tetragonal RhAg2Zn4 (I4/mmm) was studied in DFT-PBEsol (remark: without LO-TO splitting), where its highest phonon wavenumber at q = 0 (without LO–TO splitting) equals 242 cm^-1.
Within PET-OMat-S+D3(BJ) (machine-learned potential), Rb2HgTe (Fm-3m) is found to have a bulk elastic modulus of 15 GPa.
tetragonal NaMg2AlS4 (I-42m) ((100) biaxial strain, ε = -1.2%) was studied in DFT-PBEsol, where its elastic strain energy equals 1.260 meV atom⁻¹ and its average in-plane stress (tensile positive) equals -0.759 GPa.
Within DFT (r2SCAN), Na2SnF6 (P-31m) (on the lattice of Na2TiF6) is found to have an εs of 4.6.